PdNi$_{3}$S$_{4}$ (space group No. 215) / HSE06 / mean density of states in a window of roughly ±0.2 eV centred on E$_{F}$ 0.367 states/eV per atom